Calculated properties

Formula & Case & Functional & Remark & Base-10 log of the elementary-step rate constant, in s⁻¹, from the adsorbed initial state at 100 °C & Base-10 log of the elementary-step rate constant, in s⁻¹, from the adsorbed initial state at 200 °C & Base-10 log of the elementary-step rate constant, in s⁻¹, from the adsorbed initial state at 300 °C & Base-10 log of the elementary-step rate constant, in s⁻¹, from the adsorbed initial state at 400 °C \\
\hline
α-cristobalite SiO$_2$(101) at a hydroxyl coverage of 4.9 nm⁻² (one OH per silanol Si) & reaction Ta-O-H* + LaCp3 → Ta-O-La(C5H5)2* + CpH (next cycle's ligand exchange; following O-H* + TaCl5 → O-TaCl4* + HCl and then O-TaCl4* + H2O → O-TaCl3(OH)* + HCl and then O-TaCl3(OH)* + H2O → O-TaCl2(OH)2* + HCl and then O-TaCl2(OH)2* + H2O → O-TaCl(OH)3* + HCl and then O-TaCl(OH)3* + H2O → O-Ta(OH)4* + HCl; the grafted Ta is bonded to one O and one OH of the surface), 1.63 nm² cell & transition-state theory on rev-vdW-DF2//r2SCAN+rVV10 & r2SCAN+rVV10 missed its lab check on barriers; the products lie above the transition state & 10.3 & 10.7 & 10.9 & 11.1 \\